Simulation summary

According to r2SCAN ΔSCF on r2SCAN+rVV10 geometries, an F atom (bonded to W; one of 6 alike) of intact adsorbed WF6 on am-Al2O3 with a surface OH concentration of 7.2 per nm² (coverage 0.90 per nm²) (remark: not checked against measurements; one small patch, and a learned potential made the glass; the surface is metastable, as it has a lower form; a bond of the surface opens) has an initial-state contribution to the fluorine 1s chemical shift from fluorine bonded to tungsten in WF6 vapour of -1.42 eV.
At the r2SCAN ΔSCF on r2SCAN+rVV10 geometries level, an F atom (in F3S; bonded to S; one of 3 alike) of reacted SF6 (split into F3S (on N) and 3 × F (on Al)) on bare (10-10) face of AlN (coverage 1.08 per nm²) (remark: not checked against measurements; other products may be lower) shows an initial-state contribution to the fluorine 1s chemical shift from fluorine bonded to sulfur in SF6 vapour of 1.77 eV.